DFT results

DFT (r2SCAN) gives CsCl-type RhAl(110) with one adsorbed Al atom per cell (100 Å² surface cell) a mean Al-Al bond length between added atoms and the substrate of 2.84 Å and a mean Rh-Al bond length between added atoms and the substrate of 2.36 Å.